{"formula": "interstitial C close to the interfaces between SiO2 and both polar basal faces of 4H-SiC (model 3)", "case": "4.8 Å deep in amorphous SiO2, counted from interface 1 (Si face (0001) of 4H-SiC), coordinated by 1 O and 1 Si at charge +2, by 1 O and 2 Si at charge -2", "xc": "hybrid DFT (HSE06)", "remark": "one site in one model; a metastable level; includes a wider rearrangement of the stack; the defect moves or rebonds away from this site; its depth differs with its charge; this method missed its lab check; includes rebonding", "fixed-geometry +2 → +1 level above the valence-band edge of 4H-SiC [eV]": 2.65, "reorganization energy in the final charge state, q = +2 → +1 [eV]": 1.80, "ΔQ (+2/+1) [amu^½ Å]": 17.5}